Ni(CH2CHCH2)Cp adsorbed on Ni/Si-terminated NiSi(111) precovered with 7.8 Ni per nm², in-plane cell area 1.16 nm² by r²SCAN+rVV10//rev-vdW-DF2 (remark: the same calculation in rev-vdW-DF2 missed its lab check on clean surfaces; it binds differently on the clean surface) => ΔE_ads relative to the clean surface (positive = weaker adsorption) -2.13 eV
α-cristobalite SiO2(101) with 4.9 single silanols per nm², band of the antisymmetric C-H stretch of CH3 bonded to C (4 modes per cell) at the reacting site after the step O-H* + Hf(MeCp)2Me(OMe) → O-Hf(MeCp)2Me* + MeOH, 1.6 nm² cell by DFT-PBEsol (remark: such values missed their lab check in r2SCAN+rVV10; the product may have lower forms) => intensity-weighted average harmonic wavenumber 3025 cm-1
amorphous 4:1:1 indium-gallium-zinc oxide, O atom (of a hydroxyl; neighbours Zn at 2.12 Å (which has 5 O), In at 2.18 Å (5 O), In at 2.34 Å (6 O); H at 0.987 Å; 0.99 Å from the defect) at interstitial H (charge +1; as a hydroxyl; nearest metals In at 2.5 Å, Zn at 2.5 Å, In at 2.6 Å, In at 2.8 Å and In at 3.0 Å), broadened by 1 eV, energy scale aligned to the experimental peak of ZnO by r²SCAN with a full core hole (remark: such values missed their lab check; a learned potential made the glass) => O K-edge XANES onset energy at σ = 0.25 Mb 533.26 eV, spectral centroid Ec of the oxygen K-edge absorption in the range 528 to 548 eV 539.01 eV, X-ray energy at which the O K-edge absorption has its only peak 537.8 eV
alpha-Ge, aluminum–gallium defect pair (Al_Ge–Ga_Ge), overall spin moment 1 μB when the defect charge is -1, 0 μB when it is -2 by DFT-HSE06 (remark: the pair isn't bound at some charges) => (-2/-1) CTL above the VBM 0.26 eV, (-2/-1) CTL below the CBM 0.53 eV
2H-MoS2 [P63/mmc], O on S's site next to Ti on Mo's site, 2H polytype, at the measured lattice, charge -2, Cs symmetry by DFT-r2SCAN => d(O–Ti) at the defect 2.018 Å, total magnetic moment (spin contribution) 0 μ_B
h-BN [P63/mmc], N on B's site next to a vacancy of B, at the measured lattice, charge +1, spin 1, about C2v symmetry, nucleus: B with 3 N at 1.47 to 1.48 Å, 2.46 Å from the atom with the most spin by DD-PBE0 on HSE06 geometries => ¹¹B Fermi contact term A_iso -0.80 MHz, dipolar hyperfine coupling T of ¹¹B (A∥ = a_iso + 2T) 1.47 MHz, CQ(¹¹B) 3.24 MHz, net unpaired spin inside the atomic Voronoi polyhedron 0.060 electrons
excess Mg atom in non-crystalline HfO2, EF = Eg/2 above the VBM by HSE06 on r²SCAN geometries (remark: not checked against measurements; a learned potential made the glass) => energetically favoured charge state 2 e
interstitial H near the interface of Al2O3 on cation-terminated In0.5Ga0.5As(001), 0.1 Å into the amorphous Al2O3 from interface 1, the upper cation-terminated (001) face of In0.5Ga0.5As against Al2O3, bonded to 1 O at charge +1, bonded to 1 O at charge -1 by DFT-HSE06 (remark: one site in one model; the H stays a proton, with its electrons on the stack's own atoms; its depth differs with its charge; this method missed its lab check) => effective correlation energy U for defect charge q = 0 -0.50 eV
IrAl [Pm-3m], Bi migration by the vacancy mechanism, on Al's site, paired with a vacancy of Al by optB86b-vdW on r²SCAN geometries (remark: not checked against measurements) => solute–vacancy binding enthalpy at 0 K (positive when the pair is bound) 0.57 eV
wurtzite AlN, oxygen–scandium defect pair (O_N–Sc_Al), charge 0, spin 1/2, about C1 symmetry, nucleus: N with 4 Al at 1.87 to 1.90 Å, 3.57 Å from the atom with the most spin by r²SCAN on HSE06 geometries (remark: in a test radical the isotropic part was over 25% off the all-electron value) => isotropic ¹⁴N hfcc 35.4 MHz, dipolar hyperfine coupling T of ¹⁴N (A∥ = A_iso + 2T) 2.34 MHz
amorphous In-Ga-O with In:Ga = 1:2, In atom (bonded to 6 O; 3.59 Å from the defect) at an O vacancy holding one H (charge +1; as H on metal; the missing O was bonded to 1 In and 2 Ga; nearest metals Ga at 1.8 Å, Ga at 1.9 Å, In at 2.1 Å, Ga at 3.0 Å and Ga at 3.3 Å) by DFT-r2SCAN (remark: such values missed their lab check, which had only other elements; a learned potential made the glass) => ¹¹⁵In quadrupolar coupling constant C_Q -220 MHz, quadrupolar asymmetry parameter ηQ 0.55
cubic BAs [F-43m], Sb on B's site, in its lowest form at each charge by DD-r²SCAN (remark: not checked against measurements) => relaxation volume at charge +2, Fermi level at the top of the valence band 25.6 Å3, trace of the relaxation volume tensor for q = +2, EF at the CBM 23.6 Å3, dE_f/dε_∥ ((001) biaxial strain, tension positive, charge state +2, EF = E_VBM) -357 meV/%, linear coefficient of E_f(ε) for uniaxial stress in the [110] direction, ε > 0 in tension, charge state +2, εF at the VBM -175 meV/%